Within harmonic transition-state theory on r2SCAN+rVV10//rev-vdW-DF2, Al(CH3CH(CH2)CH3)3* → Al(CH3CH(CH2)CH3)2* + CH3CH(CH2)CH3* on Al/Ni-terminated NiAl(110) with 1.8 PF3 nm⁻² preadsorbed (A = 1.64 nm²) (remark: the same calculation in rev-vdW-DF2 missed its lab check on clean surfaces' barriers; an adsorbed state may be short-lived; the saddle has no imaginary mode on a rigid slab; may be too fast, as any rise to the separated fragments isn't counted) is found to have a log10 of the forward rate constant in s⁻¹ (200 °C) of 11.0, a log10 of the forward rate constant in s⁻¹ (300 °C) of 11.2 and a log10 of the forward rate constant in s⁻¹ (400 °C) of 11.4. Within harmonic transition-state theory on rev-vdW-DF2, the reaction WCp2* + H* → W(Cp)* + CpH* on W(110) (remark: this method missed its lab check on barriers; an adsorbate's ring lies on the surface, and has nearly left its metal; the saddle is only one stage's, and another may be higher; DFT didn't follow the whole path) is found to have a log10 of the forward rate constant in s⁻¹ (200 °C, per site at unit coverages) of -9.7, a log10 of the forward rate constant in s⁻¹ (300 °C, per site at unit coverages) of -5.8 and a log10 of the forward rate constant in s⁻¹ (400 °C, per site at unit coverages) of -3.0. Within harmonic transition-state theory on optB88-vdW//rev-vdW-DF2, H2* + Br* → HBr* + H* on HfN (100), mixed Hf–N terminated surface (remark: the same calculation in rev-vdW-DF2 missed its lab check on barriers; a lower path, on which other bonds change too, may exist; freeing the products takes more than this barrier; the path's real top is probably higher; probably too high; only an estimate, as no saddle converged; a reactant or product has no intact minimum) is found to have a log10 of the forward rate constant in s⁻¹ (200 °C, per site at unit coverages) of -7.2, a log10 of the forward rate constant in s⁻¹ (300 °C, per site at unit coverages) of -3.8 and a log10 of the forward rate constant in s⁻¹ (400 °C, per site at unit coverages) of -1.4. Within harmonic transition-state theory on r2SCAN+rVV10//rev-vdW-DF2, the elementary step SiHI3(ads) → SiHI2(ads) + I(ads) on PF3-precovered (2.9 nm⁻²) δ-Ni2Si(100) with Ni termination, indexed in the b < a < c setting (A = 1.05 nm²) (remark: the same calculation in rev-vdW-DF2 missed its lab check on clean surfaces' barriers; the layer rearranges into a higher form than its reference, and a lower one may exist; an adsorbate has partly split; an adsorbed state may be short-lived) is found to have a log10 of the forward rate constant in s⁻¹ (200 °C) of 8.9, a log10 of the forward rate constant in s⁻¹ (300 °C) of 9.6 and a log10 of the forward rate constant in s⁻¹ (400 °C) of 10.0. Within harmonic transition-state theory on r2SCAN+rVV10//rev-vdW-DF2, SiHCl3* dissociation to SiCl3* + H* on the Ru/Si termination of CsCl-type RuSi(110), O-precovered at 12.3 nm⁻² (A = 0.97 nm²) (remark: the same calculation in rev-vdW-DF2 missed its lab check on clean surfaces' barriers; the surface itself rearranges; the layer rearranges into a lower form than its reference; the layer has a lower arrangement that the search missed; the barrier may be too high, as the path starts above the reactants' lowest state; counts from the reactant's rearranged layer; the top may be too high, as its layer is in a higher form than the reactant's; the search may have missed a lower arrangement of the layer; may include a further rebuilding of the surface; may be too fast, as any rise to the separated fragments isn't counted) is found to have a log10 of the forward rate constant in s⁻¹ (200 °C) of -3.5, a log10 of the forward rate constant in s⁻¹ (300 °C) of -0.7 and a log10 of the forward rate constant in s⁻¹ (400 °C) of 1.2. the elementary step Mo(NH3)Cl5* → Mo(HCl)(NH2)Cl4* on β-Mo2N(001) with Mo/N termination was studied in harmonic transition-state theory on optB88-vdW//rev-vdW-DF2 (remark: the same calculation in rev-vdW-DF2 missed its lab check on barriers; only an estimate, as no saddle converged), where its log10 of the forward rate constant in s⁻¹ (200 °C) equals -1.1, its log10 of the forward rate constant in s⁻¹ (300 °C) equals 1.5, its log10 of the forward rate constant in s⁻¹ (400 °C) equals 3.3 and its log10 of the backward rate constant in s⁻¹ (300 °C) equals 13.1. Within harmonic transition-state theory on RPBE//rev-vdW-DF2, HCOOH* → HCO* + OH* on PF3-precovered Rh(111) (3.0 PF3/nm²) (A = 1.01 nm²) (remark: the barrier may be too high, as the path starts above the reactants' lowest state) is found to have a log10 of the forward rate constant in s⁻¹ (200 °C) of 2.7, a log10 of the forward rate constant in s⁻¹ (300 °C) of 4.4, a log10 of the forward rate constant in s⁻¹ (400 °C) of 5.5 and a log10 of the backward rate constant in s⁻¹ (300 °C, per site at unit coverages) of 8.1. Within harmonic transition-state theory on optB88-vdW//rev-vdW-DF2, the surface step ZrBr4* + AlI2* → AlBrI2* + ZrBr3* at the Al-terminated (110) facet of D0_23-type ZrAl3 (remark: the same calculation in rev-vdW-DF2 missed its lab check on barriers; further bonds break past the saddle) is found to have a log10 of the forward rate constant in s⁻¹ (200 °C, per site at unit coverages) of 5.6, a log10 of the forward rate constant in s⁻¹ (300 °C, per site at unit coverages) of 6.8, a log10 of the forward rate constant in s⁻¹ (400 °C, per site at unit coverages) of 7.7 and a log10 of the backward rate constant in s⁻¹ (300 °C, per site at unit coverages) of 10.3. the dissociation of adsorbed Si2H6 into 2 adsorbed SiH3 on Ir(111) at an acac precoverage of 3.1 nm⁻² (1.61 nm² cell, acac: acetylacetonate) was studied in harmonic transition-state theory on rev-vdW-DF2 (remark: this method missed its lab check on clean surfaces' barriers; it may split as it lands; the layer has a lower arrangement that the search missed; the layer rearranges into a higher form than its reference, and a lower one may exist; the search may have missed a lower arrangement of the layer; the path may rise further; only an estimate, as no saddle converged), where its log10 of the forward rate constant in s⁻¹ (200 °C) equals 5.2, its log10 of the forward rate constant in s⁻¹ (300 °C) equals 6.2 and its log10 of the forward rate constant in s⁻¹ (400 °C) equals 6.9. Within harmonic transition-state theory on optB88-vdW//rev-vdW-DF2, the reaction MoO2Br2* → MoO2Br* + Br* on Si-terminated tetragonal MoSi2(112) precovered with 6.5 CH3 per nm² (A = 1.24 nm²) (remark: the same calculation in rev-vdW-DF2 missed its lab check on clean surfaces' barriers; the surface itself rearranges; the layer rearranges into a higher form than its reference, and a lower one may exist; it may split as it lands; the layer has a lower arrangement that the search missed; the saddle has no imaginary mode on a rigid slab; may include a further rebuilding of the surface; may be too fast, as any rise to the separated fragments isn't counted) is found to have a log10 of the forward rate constant in s⁻¹ (200 °C) of 8.6, a log10 of the forward rate constant in s⁻¹ (300 °C) of 9.3 and a log10 of the forward rate constant in s⁻¹ (400 °C) of 9.8. the elementary step HN(CH3)2* + * → N(CH3)2* + H* on Pt(111) was studied in harmonic transition-state theory on rev-vdW-DF2 (remark: this method missed its lab check on barriers), where its log10 of the forward rate constant in s⁻¹ (200 °C) equals 2.6, its log10 of the forward rate constant in s⁻¹ (300 °C) equals 4.5, its log10 of the forward rate constant in s⁻¹ (400 °C) equals 5.9, its log10 of the backward rate constant in s⁻¹ (300 °C, per site at unit coverages) equals 8.8 and its log10 of the reaction probability per collision from the gas (300 °C) equals -0.4. Within harmonic transition-state theory on rev-vdW-DF2, the reaction SiH2Cl2* → SiHCl2* + H* on Si-terminated tetragonal WSi2(112) precovered with 6.4 Br per nm² (1.24 nm² cell) (remark: this method missed its lab check on clean surfaces' barriers; the surface itself rearranges; an adsorbed state may be short-lived; the layer has a lower arrangement that the search missed; the barrier may be too high, as the path starts above the reactants' lowest state; the layer rearranges into a higher form than its reference, and a lower one may exist) is found to have a log10 of the forward rate constant in s⁻¹ (200 °C) of -5.3, a log10 of the forward rate constant in s⁻¹ (300 °C) of -2.3 and a log10 of the forward rate constant in s⁻¹ (400 °C) of -0.2. the reaction Sc(N(CH3)2)3* → Sc(N(CH3)2)2* + N(CH3)2* on Al/Sc-terminated Al3Sc(111) precovered with 15.3 Al per nm² (A = 2.03 nm²) was studied in harmonic transition-state theory on optB88-vdW//rev-vdW-DF2 (remark: the same calculation in rev-vdW-DF2 missed its lab check on clean surfaces' barriers; the surface itself rearranges; an adsorbed state may be short-lived; only an estimate, as no saddle converged; may be too fast, as any rise to the separated fragments isn't counted), where its log10 of the forward rate constant in s⁻¹ (200 °C) equals 2.9, its log10 of the forward rate constant in s⁻¹ (300 °C) equals 4.6 and its log10 of the forward rate constant in s⁻¹ (400 °C) equals 5.8. Within harmonic transition-state theory on optB88-vdW//rev-vdW-DF2, SiHCl3(ads) → SiCl3(ads) + H(ads) on Si-terminated IrSi(011), axes b < a < c, at an F precoverage of 5.1 nm⁻² (A = 1.57 nm²) (remark: the same calculation in rev-vdW-DF2 missed its lab check on clean surfaces' barriers; may be too fast, as any rise to the separated fragments isn't counted) is found to have a log10 of the forward rate constant in s⁻¹ (200 °C) of 7.9, a log10 of the forward rate constant in s⁻¹ (300 °C) of 8.7 and a log10 of the forward rate constant in s⁻¹ (400 °C) of 9.2. Within harmonic transition-state theory on r2SCAN+rVV10//rev-vdW-DF2, the decomposition of surface-bound CH3OH to surface-bound CH2OH and H on Mo(321) with 1.2 coadsorbed C6H6 per nm² (A = 1.67 nm²) (remark: the same calculation in rev-vdW-DF2 missed its lab check on clean surfaces' barriers) is found to have a log10 of the forward rate constant in s⁻¹ (200 °C) of 6.8, a log10 of the forward rate constant in s⁻¹ (300 °C) of 7.7, a log10 of the forward rate constant in s⁻¹ (400 °C) of 8.4 and a log10 of the backward rate constant in s⁻¹ (300 °C, per site at unit coverages) of 0.0. Within harmonic transition-state theory on optB88-vdW//rev-vdW-DF2, the reaction RuO(C6H6)* → RuO* + C6H6* on Ru(0001) (remark: the same calculation in rev-vdW-DF2 missed its lab check on barriers; an adsorbate's ring lies on the surface, and has nearly left its metal) is found to have a log10 of the forward rate constant in s⁻¹ (200 °C) of 10.1, a log10 of the forward rate constant in s⁻¹ (300 °C) of 10.6 and a log10 of the forward rate constant in s⁻¹ (400 °C) of 10.9.